With HSE06 hybrid DFT, we obtain for WAl2 (space group Cmcm) a density of states within about 0.2 eV of the Fermi level of 0.166 states/eV per atom.

With AM05, we obtain for the Y-Pt-Al compound Y2PtAl (space group Amm2, No. 38) a density of states within about 0.2 eV of the Fermi level of 0.932 states/eV per atom and a mean Fermi velocity of 2.374 10⁵ m/s.

With r2SCAN meta-GGA, we obtain for Ir2Si (space group P-62m) a density of states within about 0.2 eV of the Fermi level of 0.854 states/eV per atom.

Calculations on the hafnium tantalum carbide HfTa3C4 (space group Cmmm, No. 65) with HISS yield a density of states within about 0.2 eV of the Fermi level of 0.218 states/eV per atom, a shear modulus (Hill average) of 250.0 GPa, a Young's modulus (Hill average) of 603.0 GPa, a Poisson's ratio (Hill average) of 0.206, a longitudinal speed of sound in a polycrystal of 6.886 km/s and a transverse speed of sound in a polycrystal of 4.190 km/s.

With GGA-PBEsol, we obtain for the Ni-Al-Bi compound Ni3Al2Bi (space group P-6m2, No. 187) a density of states within about 0.2 eV of the Fermi level of 0.410 states/eV per atom, a shear modulus (Hill average) of 55.45 GPa, a Young's modulus (Hill average) of 145.6 GPa, an elastic constant C11 of 211.0 GPa, an elastic constant C12 of 102.1 GPa and an elastic constant C13 of 71.02 GPa.

With r²SCAN+rVV10, we obtain for the Ta-Cr compound Ta4Cr (space group R-3m, No. 166) a density of states within about 0.2 eV of the Fermi level of 1.050 states/eV per atom.

Calculations on the barium iridium zinc oxide Ba2IrZnO6 (space group Fm-3m, No. 225) ((001) plane strained biaxially by +1%) with PBEsol+SOC (remark: not the ground state) yield a density of states within about 0.2 eV of the Fermi level of 0.507 states/eV per atom, a largest spin moment on one atom of 0.828 μB and a largest orbital moment on one atom, in size of 0.086 μB.

Calculations on the Sr-Ni-Au-Cd compound SrNiAuCd (space group R3m, No. 160) with OFR2 yield a density of states within about 0.2 eV of the Fermi level of 0.478 states/eV per atom and a mean Fermi velocity of 5.351 10⁵ m/s.

Calculations on the Ti-Ga-Al compound Ti3GaAl2 (space group Cmmm, No. 65) with r2SCAN meta-GGA yield a density of states within about 0.2 eV of the Fermi level of 0.728 states/eV per atom, a Drude plasma energy (mean over directions) of 4.839 eV and a resistivity times mean free path, ρλ (mean over directions) of 9.745 10⁻¹⁶ Ω m².

Calculations on ZrCuGe2 (space group P4/nmm) with GGA-PBEsol yield a density of states within about 0.2 eV of the Fermi level of 0.419 states/eV per atom.

With GGA-PBEsol, we obtain for PtCo2Si2 (space group P4/mbm) a density of states within about 0.2 eV of the Fermi level of 0.589 states/eV per atom, a shear modulus (Hill average) of 88.44 GPa, a Young's modulus (Hill average) of 236.8 GPa, an elastic constant C11 of 377.0 GPa, an elastic constant C12 of 209.0 GPa and an elastic constant C13 of 152.4 GPa.

With HSE06 hybrid DFT, we obtain for the Sc-Nb-Co compound ScNbCo4 (space group F-43m, No. 216) ((110) plane strained biaxially by +2%) a density of states within about 0.2 eV of the Fermi level of 0.652 states/eV per atom, an energy relative to the unstrained cell of 8.978 meV/atom and a mean in-plane stress, positive in tension of 5.671 GPa.